Computed values

1. TlTiSbO6 [P312]: Boltzmann equation in r²SCAN proportion of κL due to wave-like phonon tunnelling at 300 K (Boltzmann equation, r2SCAN) 4.08 %, κL anisotropy (max/min) at 300 K from the r²SCAN phonon BTE 1.10, r2SCAN BTE phonon thermal conductivity κph in the direction of poorest heat conduction at 300 K 6.04 W/(m·K), average frequency-normalised phonon linewidth at 300 K (Boltzmann transport, r2SCAN) 1.82 %, BTE-calculated mean phonon thermal conductivity κph at 300 K using the r²SCAN functional 6.46 W/(m·K), r²SCAN κl,avg at T = 300 K and grain size d = 20 nm 2.87 W/(m·K)
2. orthorhombic HgGeN₂ [Pna2₁]: Boltzmann equation in r²SCAN proportion of κL due to wave-like phonon tunnelling at 300 K (Boltzmann equation, r2SCAN) 3.03 %, κL anisotropy (max/min) at 300 K from the r²SCAN phonon BTE 1.11, r2SCAN BTE phonon thermal conductivity κph in the direction of poorest heat conduction at 300 K 4.09 W/(m·K), average frequency-normalised phonon linewidth at 300 K (Boltzmann transport, r2SCAN) 1.29 %, BTE-calculated mean phonon thermal conductivity κph at 300 K using the r²SCAN functional 4.38 W/(m·K)
3. trigonal HgMg₂F₆ [P-31m]: Boltzmann equation in r²SCAN proportion of κL due to wave-like phonon tunnelling at 300 K (Boltzmann equation, r2SCAN) 8.00 %, κL anisotropy (max/min) at 300 K from the r²SCAN phonon BTE 1.28, r2SCAN BTE phonon thermal conductivity κph in the direction of poorest heat conduction at 300 K 3.80 W/(m·K), average frequency-normalised phonon linewidth at 300 K (Boltzmann transport, r2SCAN) 2.70 %, isotropic average of the lattice thermal conductivity at 300 K at the r2SCAN level 4.51 W/(m·K)
4. olivine Mg₂SiO₄: Boltzmann equation in r²SCAN+rVV10 proportion of κL due to wave-like phonon tunnelling at 300 K (Boltzmann equation, r2SCAN) 4.40 %, κL anisotropy (max/min) at 300 K from the r²SCAN phonon BTE 2.08, r2SCAN BTE phonon thermal conductivity κph in the direction of poorest heat conduction at 300 K 7.31 W/(m·K), average frequency-normalised phonon linewidth at 300 K (Boltzmann transport, r2SCAN) 1.10 %, isotropically averaged lattice contribution to the thermal conductivity at 300 K (vdW-corrected r2SCAN) 11.9 W/(m·K) [expt.: thermal conductivity = 5.12 W/(m K) (forsterite)]
5. antiperovskite Sr₃GeO [Pnma]: Boltzmann equation in r²SCAN proportion of κL due to wave-like phonon tunnelling at 300 K (Boltzmann equation, r2SCAN) 15.38 %, κph anisotropy (most conductive over least conductive direction) at T = 300 K in r2SCAN 1.08, lattice thermal conductivity along the least conductive direction at 300 K (r2SCAN) 1.94 W/(m·K), mean relative phonon linewidth at 300 K (r2SCAN) 2.8 %, BTE-calculated mean phonon thermal conductivity κph at 300 K using the r²SCAN functional 2.01 W/(m·K)
6. chalcopyrite BeGeAs₂: Boltzmann equation in r²SCAN proportion of κL due to wave-like phonon tunnelling at 300 K (Boltzmann equation, r2SCAN) 0.00 %, κL anisotropy (max/min) at 300 K from the r²SCAN phonon BTE 1.03, r2SCAN BTE phonon thermal conductivity κph in the direction of poorest heat conduction at 300 K 45.25 W/(m·K), mean relative phonon linewidth at 300 K (r2SCAN) 0.2 %, BTE-calculated mean phonon thermal conductivity κph at 300 K using the r²SCAN functional 46.05 W/(m·K)
7. tetragonal MgNaSb [P4/nmm]: Boltzmann equation in r²SCAN proportion of κL due to wave-like phonon tunnelling at 300 K (Boltzmann equation, r2SCAN) 3.86 %, κph anisotropy (most conductive over least conductive direction) at T = 300 K in r2SCAN 1.69, lattice thermal conductivity along the least conductive direction at 300 K (r2SCAN) 1.65 W/(m·K), mean relative phonon linewidth at 300 K (r2SCAN) 3.8 %, BTE-calculated mean phonon thermal conductivity κph at 300 K using the r²SCAN functional 2.41 W/(m·K)
8. monoclinic ZnCu₂SiSe₃S [Cm]: Boltzmann equation in r²SCAN proportion of κL due to wave-like phonon tunnelling at 300 K (Boltzmann equation, r2SCAN) 1.89 %, κL anisotropy (max/min) at 300 K from the r²SCAN phonon BTE 1.08, r2SCAN BTE phonon thermal conductivity κph in the direction of poorest heat conduction at 300 K 5.19 W/(m·K), average frequency-normalised phonon linewidth at 300 K (Boltzmann transport, r2SCAN) 2.39 %, isotropic average of the lattice thermal conductivity at 300 K at the r2SCAN level 5.39 W/(m·K)
9. tetragonal Si₂BP [I-42d]: Boltzmann equation in r²SCAN proportion of κL due to wave-like phonon tunnelling at 300 K (Boltzmann equation, r2SCAN) 0.28 %, κL anisotropy (max/min) at 300 K from the r²SCAN phonon BTE 1.02, r2SCAN BTE phonon thermal conductivity κph in the direction of poorest heat conduction at 300 K 161.39 W/(m·K), average frequency-normalised phonon linewidth at 300 K (Boltzmann transport, r2SCAN) 0.19 %, BTE-calculated mean phonon thermal conductivity κph at 300 K using the r²SCAN functional 162.53 W/(m·K)
10. rock-salt CaPo: Boltzmann equation in r²SCAN proportion of κL due to wave-like phonon tunnelling at 300 K (Boltzmann equation, r2SCAN) 0.65 %, κL anisotropy (max/min) at 300 K from the r²SCAN phonon BTE 1.00, r2SCAN BTE phonon thermal conductivity κph in the direction of poorest heat conduction at 300 K 8.06 W/(m·K), average frequency-normalised phonon linewidth at 300 K (Boltzmann transport, r2SCAN) 2.23 %, BTE-calculated mean phonon thermal conductivity κph at 300 K using the r²SCAN functional 8.06 W/(m·K), r²SCAN κl,avg at T = 300 K and grain size d = 20 nm 2.28 W/(m·K)
11. PrScO3 [Pnma]: Boltzmann equation in r²SCAN proportion of κL due to wave-like phonon tunnelling at 300 K (Boltzmann equation, r2SCAN) 7.35 %, κL anisotropy (max/min) at 300 K from the r²SCAN phonon BTE 1.17, lattice thermal conductivity along the least conductive direction at 300 K (r2SCAN) 5.12 W/(m·K), average frequency-normalised phonon linewidth at 300 K (Boltzmann transport, r2SCAN) 2.39 %, BTE-calculated mean phonon thermal conductivity κph at 300 K using the r²SCAN functional 5.54 W/(m·K)
12. Ag2Al2TeS3 [C2]: Boltzmann equation in r²SCAN proportion of κL due to wave-like phonon tunnelling at 300 K (Boltzmann equation, r2SCAN) 17.49 %, κL anisotropy (max/min) at 300 K from the r²SCAN phonon BTE 1.13, r2SCAN BTE phonon thermal conductivity κph in the direction of poorest heat conduction at 300 K 0.75 W/(m·K), average frequency-normalised phonon linewidth at 300 K (Boltzmann transport, r2SCAN) 4.64 %, BTE-calculated mean phonon thermal conductivity κph at 300 K using the r²SCAN functional 0.78 W/(m·K)